First-principles data

H interstitial in low-density amorphous InGaZnO₄ (4.75 g/cm³), 168-atom cell, configuration 3, Fermi energy at the conduction band edge, ½H₂ reference
functional: HISS
remark: a learned potential made the glass; the activation energy is too high, to judge by measurements
formation energy of the most stable site plus percolation barrier for migration, charge +1: 0.82 eV

aluminum nitride, hydrogen interstitial neighboring a substitutional yttrium impurity at the aluminum site, charge +1, atom: Al with 4 N at 1.85 to 1.98 Å, 2.1 Å from the defect
functional: r²SCAN
Al Bader charge q (ground state): 2.39 e
Δq_Bader(Al) relative to the pristine bulk: -0.01 e

vitreous ZrSiO₄, reaction Zr-O + NH3 → Zr-NH2 + H-O of one molecule with one Zr-O bond, for one 2.24 Å bond chosen as representative, with 6 O around the Zr under attack and 1 Si plus 2 Zr around the leaving O, at 106° and 129° to the bond
functional: r2SCAN+rVV10
remark: barely checked against measurements; a learned potential made the glass; other bonds change too; probably about 0.2 eV too low, to judge by coupled cluster on molecules; the search is unsure in glasses with a metal; the attacked bond doesn't fully break
saddle-point energy (isolated molecule + pristine glass taken as zero): 2.37 eV

alpha-quartz silicon dioxide, lithium interstitial neighboring a substitutional aluminum impurity at the silicon site, global-minimum configuration found for each charge state
functional: HSEsol
remark: not checked against measurements
ΔV_rel (q = +1, EF = EV): 13.4 Å³
relaxation volume in charge state +1 with the Fermi level at the conduction band minimum: 30.1 Å³

adsorbed Mn monomer at a type-B step (triangular microfacet) on Hf(0001)
functional: GGA-PBEsol
remark: functionals disagree on its spin
shortest distance to an Hf atom at the bottom of the step: 2.35 Å
absolute Hirshfeld spin moment at the foot of the step: 1.60 μ_B

amorphous-phase Ga₂O₃, Ga atom (bonded to 4 O; 2.03 Å from the defect) at an O vacancy (charge +2; the missing O was bonded to 3 Ga; nearest metals Ga at 1.6 Å, Ga at 2.0 Å, Ga at 2.1 Å, Ga at 3.6 Å and Ga at 3.6 Å)
functional: LAK on r2SCAN geometries
remark: such values missed their lab check; a learned potential made the glass; includes a lasting rearrangement of the glass
⁷¹Ga QCC (C_Q): -17.2 MHz

gallium(III) nitride, fluorine interstitial neighboring a substitutional calcium impurity at the gallium site, charge -1, spin 1/2, about C1 symmetry, nucleus: Ga with 4 N at 1.93 to 1.95 Å, 4.5 Å from the atom with the most spin
functional: HSE
remark: the isotropic part lacks core polarization
⁶⁹Ga principal hyperfine coupling constant (smallest in magnitude): 9.34 MHz
intermediate-magnitude principal value of the ⁶⁹Ga hyperfine tensor: 9.70 MHz
⁶⁹Ga A-tensor eigenvalue of largest magnitude: 25.9 MHz

additional magnesium atom in the amorphous Ru₅₀Zr₅₀ matrix, relaxed from the largest voids, site-averaged
functional: PBEsol on r2SCAN geometries
remark: the same calculation in r2SCAN missed its lab check; a learned potential made the glass; some hops end in hardly any well; single hops understate the barrier to diffusion
smallest single-jump activation barrier: 1.26 eV

H interstitial in amorphous In-W-O (In:W = 14:1)
functional: HSE06 (relaxed in HSE06)
remark: a learned potential made the glass; not checked against measurements; in r2SCAN it would probably ionise first at most sites
standard deviation of the minimum single-jump activation energy across sites (H hopping among metals, charge -1): 0.38 eV

Al(C₂H₅)₂ adsorbed on the Al/Cu-terminated (101) surface of θ-CuAl₂
functional: r2SCAN+rVV10//rev-vdW-DF2
remark: the same calculation in rev-vdW-DF2 missed its lab check
formation energy w.r.t. Al(s) + CH₄(g) + H₂(g): 2.20 eV

hafnium mononitride (Fm-3m), bromine interstitial, kick-out geometry (lowest energy), Br in the N site with the ejected N nearby, neighbours of Br: 4 N, 6 Hf, host N moved off lattice positions, Br source HBr, by-product H₂
functional: PBEsol on rescaled r2SCAN geometries
remark: not checked against measurements; the small cell strains the interstitial, raising its energy
E_sol (no ZPE): 10.53 eV
energy of solution corrected for zero-point vibrations using r2SCAN frequencies: 10.55 eV

regular Si-Si bond with 2 added Cl atoms near the SiO₂/Si(001) interface, model 2, z = 1.9 Å into Si, with z = 0 at interface 1
functional: HISS
remark: one site in one model; one charge is only metastable; the defect moves or rebonds away from this site; its rebonding leaves an atom further out short of a bond; the same calculation in HSE06 missed its lab check
trap energy ET − EV for the +2/+1 transition, referenced to the Si valence band: -0.20 eV

disilicon dinitride oxide (Cmc2₁), substitutional fluorine impurity at the nitrogen site, using elemental reference phases for the atomic chemical potentials
functional: rev-vdW-DF2 with HSE06 band edges
remark: not checked against measurements
formation energy ΔEf with the Fermi level at the center of the bandgap: 1.08 eV

a-SiO₂ on a-InGaZnO₄, In atom (bonded to 5 O at 2.06 to 2.31 Å; 2.4 Å from the defect's centre; 4.5 Å into the amorphous InGaZnO4 from the interface) at C on O's site with added H (charge +7; 4.5 Å into the amorphous InGaZnO4 from the interface) in a stack
functional: r2SCAN ΔSCF on HSE06 geometries
remark: atoms' shifts narrowly missed their lab check; one small model of the interface; includes a wider rearrangement of the stack; an unsure alignment; atoms move off their sites
ΔEB(In 3d) referenced to the average line position inside the a-InGaZnO₄ layer without the defect: 0.99 eV

a-HfO₂ on a-In₃GaZn₂O₈, O atom (bonded to 1 Zn at 1.98 Å and 3 Hf at 2.06 to 2.55 Å; 2.1 Å from the defect's centre; 1.8 Å into the amorphous HfO2 from the interface) at an O vacancy (charge 0; 0.1 Å into the amorphous HfO2 from the interface) in a stack
functional: r2SCAN ΔSCF on HSE06 geometries
remark: atoms' shifts narrowly missed their lab check; one small model of the interface
change in the same atom's O 1s binding energy on introducing the defect: 0.11 eV

baddeleyite-type hafnia, hydrogen interstitial neighboring a substitutional zirconium impurity at the hafnium site, charge 0, spin 1/2, about C1 symmetry, nucleus: O with 3 Hf at 2.13 to 2.26 Å and 1 Zr at 2.17 Å, 2.17 Å from the atom with the most spin
functional: r2SCAN on HSE06 geometries
remark: this charge is never the stable one; the sign means little, as η is near 1
quadrupolar coupling constant χ of oxygen-17: 0.48 MHz